- CsPbVS4 (P21/m): HSE06 calculated smallest direct gap 2.57 eV, calculated band gap with SOC 2.39 eV, calculated min. direct gap (incl. SOC) 2.49 eV
- NaPb$_2$AcSe$_4$ (No. 139): HSE06 calculated smallest direct gap 1.26 eV, calculated band gap with SOC 0.48 eV, calculated min. direct gap (incl. SOC) 0.48 eV
- Br<sub>2</sub>CdCl<sub>6</sub>Ga<sub>2</sub> (P-3, no. 147): HSE06 calculated smallest direct gap 3.52 eV, calculated band gap with SOC 3.22 eV
- BiCmTe<sub>3</sub> (R3m, no. 160): HSE06 calculated smallest direct gap 1.34 eV